Computed values

Crystal & Symmetry & Method & Optical dielectric constant (real part, 633 nm) & Absorptive part ε2 of the complex permittivity for 633 nm light \\
\hline
NbNi4Zn5 & P4/mmm & r²SCAN & -6.6 & 14 \\